Q: What does DFT (r2SCAN) give for Au1 Ga2 Pd2 [P4/mbm]?
A: The CIE L* is 78, the color coordinate a* is -1, the b* coordinate in CIELAB colour space is -2 and the colour coordinate C* (CIELAB) is 2.

Task: estimate the DFT (r2SCAN) result for ScRu3Ga2 [Cmmm].
Answer: V/N 14 Å^3/atom